{"formula": "monoclinic HfO2", "sg": "P21/c", "case": "interstitial H, net spin 0 μB at charge +1 and 1 μB at charge 0, in a metastable form at charge 0", "xc": "DFT-HSE06", "remark": "one charge is never the lowest (negative U)", "mass-weighted structural difference ΔQ = (Σ m_i ΔR_i²)^½ between charge states +1 and 0 [amu^½ Å]": 2.31, "largest atom displacement on changing charge state, +1/0 [angstrom]": 0.19}
{"formula": "low quartz (silicon dioxide)", "case": "oxygen monovacancy complexed with a sulfur-on-oxygen substitution (V_O–S_O), total spin moment of 1 μB in the -1 charge state and 0 μB in the -2 charge state, with a metastable structure in the -2 charge state", "xc": "HISS", "remark": "the same atoms are lower as another defect", "mass-weighted structural difference ΔQ = (Σ m_i ΔR_i²)^½ between charge states -1 and -2 [amu^½ Å]": 4.67, "largest atom displacement on changing charge state, -1/-2 [angstrom]": 0.58}